PBEsol on HSE06 geometries run on zircon-type HfSiO4, substitutional Ni impurity at the Hf site, charge -1, spin 3/2, about Cs symmetry, nucleus: Ni with 6 O at 1.99 to 2.13 Å, part of the defect and with the most spin (remark: transition-metal guests' couplings missed their lab check; the orbital term is left out, and may be large) finished: dipolar hyperfine parameter T for ⁶¹Ni (A∥ = A_iso + 2T) = 13.7 MHz